When rubidium erbium zirconium sulfide (Rb2Er2ZrS6) [C2/m] is calculated with r2SCAN+rVV10 (remark: 4f levels left out), the formation energy relative to the convex hull is 0.0 meV atom⁻¹ and the crystallographic density Dx is 4.33 g/cm^3.